Co substituting for Zn (5-fold site) in Ba2MgZn3Ga4 in #21 (1 in 9) was studied in r2SCAN meta-GGA, where its a-axis length equals 6.412 Å, its unit-cell parameter b equals 6.409 Å, its c-axis length equals 11.03 Å, its average bond length at the dopant site (5 nearest neighbors) equals 2.410 Å and its lattice volume change on a per-atom basis equals -1.055 %.
Within r2SCAN meta-GGA, Bi substituting for Sn (4-fold site) in SrPdAuSn2 in #67 (1 in 12) is found to have an a-axis length of 6.691 Å, a unit-cell parameter b of 6.689 Å, a c-axis length of 10.87 Å, an average bond length at the dopant site (4 nearest neighbors) of 2.804 Å and a lattice volume change on a per-atom basis of 1.093 %.
Within r2SCAN meta-GGA, O substituting for C (next to 1 Al) in Y3AlC3 in #51 (1 in 12) is found to have an a-axis length of 7.071 Å, a unit-cell parameter b of 3.554 Å, a c-axis length of 9.867 Å, a mean dopant–nearest-neighbour distance of 1.958 Å and a lattice volume change on a per-atom basis of -1.529 %.
Sb substituting for Mo in MoIr3 in P63/mmc (1 in 6) was studied in r2SCAN meta-GGA, where its a-axis length equals 5.518 Å, its c-axis length equals 4.416 Å, its average bond length at the dopant site (12 nearest neighbors) equals 2.787 Å and its lattice volume change on a per-atom basis equals 1.247 %.
Pb substituting for Ir in Sr4IrO6 in #167 (1 in 4) was studied in r2SCAN meta-GGA, where its a-axis length equals 9.831 Å, its c-axis length equals 11.91 Å, its average bond length at the dopant site (6 nearest neighbors) equals 2.195 Å and its lattice volume change on a per-atom basis equals 2.185 %.
Within r2SCAN meta-GGA, Se substituting for O in cubic spinel ZnGa2O4 (1 in 16) is found to have an a-axis length of 8.476 Å, an average bond length at the dopant site (4 nearest neighbors) of 2.348 Å and a lattice volume change on a per-atom basis of 5.441 %.
Na substituting for Ti in TiAl2 in Cmmm (1 in 12) was studied in r2SCAN meta-GGA, where its a-axis length equals 3.939 Å, its unit-cell parameter b equals 12.11 Å, its c-axis length equals 4.005 Å, its average bond length at the dopant site (12 nearest neighbors) equals 2.871 Å and its lattice volume change on a per-atom basis equals 1.303 %.
Ag2SiSeTe2 in #36 was studied in HSE06 hybrid DFT, where its a-axis length equals 13.21 Å, its unit-cell parameter b equals 7.550 Å, its c-axis length equals 6.874 Å, its density ρ equals 5.599 g/cm^3, its average nearest-neighbor distance equals 2.513 Å and its mean interatomic distance between selenium and its 4 nearest neighbouring atoms equals 2.560 Å.